DFT results

Within rev-vdW-DF2, CHCHC adsorbed on Ir(111) with an O precoverage of 3.9 nm⁻² (1.03 nm² surface supercell) is found to have a minimum bond length from adsorbed-species carbon to surface iridium of 1.98 Å, a d_max(C-C) within the adsorbate of 1.44 Å and a r_max(C–H), adsorbate-internal bonds of 1.10 Å.